First-principles data

Crystal  Space group  System  Method  Remark  Result
Al7 As1 P3 Sb3  R3m  -  PBEsol  -  elastic-constant Debye temperature T_D 363.9 K
CuPS  Pmn21  -  PBEsol  -  DOS near E_F (about ±0.2 eV) 0.359 states/eV per atom
Ag1 F5 K1 O1 Rb1 Ti1  Imm2  -  r2SCAN  doubtful  harmonic mean of the directional hole effective masses 1.586 mₑ
ordered Ga₀.₇₅Al₀.₂₅As₀.₅Sb₀.₅  P3m1  -  r2SCAN  -  minimum optical phonon frequency ω_min at the Γ point (imaginary modes negative) 40.00 cm⁻¹
Ba2SrPbS4  P2/m  -  HSE06  -  calculated lowest direct bandgap 3.194 eV
La1 Pd1 Zn2  R3m  -  HSE06  -  minimum optical phonon frequency ω_min at the Γ point (imaginary modes negative) 63.45 cm⁻¹
Hf2TaC3  P-3m1  -  PET-OMat-S (machine-learned potential)  -  minimum optical phonon frequency ω_min at the Γ point (imaginary modes negative) 103.0 cm⁻¹
Al1 Ga1 Mg1 S2 Se1 Te1  P1  -  N12  -  highest Γ-point phonon frequency of the simulation cell 436.2 cm⁻¹; enthalpy of mixing ΔH_mix from the P1 end members MgGaAlSe₃Te and MgGaAlS₃Te 2.897 meV/atom
KScSeTe  R3m  -  r2SCAN  -  V/N 29.2 Å³ per atom
SnO (tin(II) oxide)  Pca2₁  2 GPa  r2SCAN+rVV10  without LO-TO splitting  maximum zone-center phonon frequency (no LO-TO splitting) 540 cm⁻¹
Cu2 Sc1 Te4 Y1  P2/m  -  r2SCAN  -  minimum optical phonon frequency ω_min at the Γ point (imaginary modes negative) 46.12 cm⁻¹
ordered GaP₀.₂As₀.₈  I4̄m2  -  PBEsol+D3(BJ)  -  enthalpy of formation -0.29 eV atom⁻¹